DFT results

Crystal & Symmetry & System & Theory & Result \\
\hline
tetragonal BiAl2Se4 & P4/nnc & - & r2SCAN+rVV10 with HSE06 band edges & depth of the n-type pinning level below EC 0.59 eV \\
(10-1) monoclinic Ti5MoC6 surface & C2/m & Ti5MoC6 termination above Ti5MoC6 & r2SCAN & shift of the outer C atoms toward the vacuum, relative to the slab midplane 0.02 Å; shift of the outer Ti atoms toward the vacuum, relative to the slab midplane -0.09 Å; shift of the outer Mo atoms toward the vacuum, relative to the slab midplane -0.18 Å \\